Simulation summary

Task: estimate the r²SCAN+rVV10 result for AgPt5Ba12 (C2/m).
Answer: elastic tensor component C11 33.4 GPa, elastic tensor component C12 12.6 GPa, elastic tensor component C13 8.2 GPa, elastic tensor component C22 33.3 GPa, elastic tensor component C23 8.2 GPa and elastic tensor component C33 18.6 GPa

Q: What does r²SCAN+rVV10 give for Pa2SI8 (C2/m)?
A: The V_zz(Pa) is 14.5 ×10²¹ V/m², the asymmetry parameter η of the Pa EFG tensor is 0.89, the V_zz(S) is -1.90 ×10²¹ V/m², the asymmetry parameter η of the S EFG tensor is 0.98, the abs(C_Q) for S is 3.18 MHz and the max. NQR freq. (S) is 1.83 MHz.

Q: What does r2SCAN give for Sn4Pd2Mg5 (Pbam)?
A: The average volume of magnesium atoms by Bader partitioning is 6.6 Å^3, the average volume of palladium atoms by Bader partitioning is 28.2 Å^3 and the average volume of tin atoms by Bader partitioning is 34.2 Å^3.

Task: estimate the r2SCAN result for IrSc6As2 (P-62m).
Answer: local magnetic moment on Ir 0.10 μ_B